Simulation summary

At the r²SCAN+rVV10 on rescaled r²SCAN geometries level, the V_Ta–He complex in TaC (Fm-3m) (He next to 6 C) (remark: not checked against measurements) shows an E<sub>b</sub> of interstitial He to the vacancy (no ZPE, E<sub>b</sub> > 0 for attraction) of 5.02 eV and a He–vacancy binding energy (relative to interstitial He, positive for attraction, with r2SCAN ZPE correction) of 5.05 eV.